When an O atom (bonded to H and C, and to Ga of the surface; donating an H bond to O) of intact adsorbed hexafluoroacetylacetone (enol) on bare a-InGaZnO4 (coverage 0.86 per nm²) is calculated with PBEsol ΔSCF on r²SCAN+rVV10 geometries (remark: not checked against measurements; one small patch, and a learned potential made the glass; at best metastable, as a reacted form is lower; a bond of the surface opens), the core-level O 1s binding-energy shift (relative to O bonded to H and C in gaseous Hhfac) is -1.44 eV.